- MoPd$_2$Zn (P4/mmm): r²SCAN log-log slope of magnetic moment versus volume 4.47, inverse volume compressibility 196 GPa
- Mn$_3$ZnCN (P-3m1): r²SCAN log-log slope of magnetic moment versus volume 0.85, inverse volume compressibility 139 GPa
- WMnP2 (P63/mmc): r²SCAN log-log slope of magnetic moment versus volume 2.01, inverse volume compressibility 146 GPa
- V3Mn2Co (P4/mmm): r²SCAN log-log slope of magnetic moment versus volume 3.80, inverse volume compressibility 66.5 GPa
- VCrMnAl (F-43m): r²SCAN log-log slope of magnetic moment versus volume 1.73, inverse volume compressibility 131 GPa
- MnPt$_6$Al (P4/mmm): r²SCAN log-log slope of magnetic moment versus volume 0.53, inverse volume compressibility 236 GPa
- Mg$_2$Ni$_3$Ir (R-3m): r²SCAN log-log slope of magnetic moment versus volume 12.5, inverse volume compressibility 155 GPa
- TaMnCo (Imma): r²SCAN log-log slope of magnetic moment versus volume 1.91, inverse volume compressibility 186 GPa
- Mn$_4$AuZnN$_2$ (Amm2): r²SCAN log-log slope of magnetic moment versus volume 0.71, inverse volume compressibility 115 GPa
- MnFe$_6$Ga$_6$ (Immm): r²SCAN log-log slope of magnetic moment versus volume 0.78, inverse volume compressibility 127 GPa
- Mn3VSb2(PO4)6 (R3): r2SCAN+U log-log slope of magnetic moment versus volume 0.16, inverse volume compressibility 42.8 GPa
- La$_5$Cu$_2$Ge (I4/mcm): r²SCAN log-log slope of magnetic moment versus volume 7.22, inverse volume compressibility 45.0 GPa
- Ba$_3$Ga$_3$Si (Imm2): r²SCAN log-log slope of magnetic moment versus volume -1.42, inverse volume compressibility 29.5 GPa
- Fe2AlGe (Fm-3m): r²SCAN log-log slope of magnetic moment versus volume 6.66, inverse volume compressibility 114 GPa
- La$_2$CoNi (Amm2): r²SCAN log-log slope of magnetic moment versus volume 1.08, inverse volume compressibility 38.9 GPa
- HfCo$_2$Al$_5$ (I4/mmm): r²SCAN log-log slope of magnetic moment versus volume 7.30, inverse volume compressibility 137 GPa